Simulation summary

Al2SbAs (space group P-4m2)
functional: GW (G0W0 from PBE)
theoretical band gap: 1.26 eV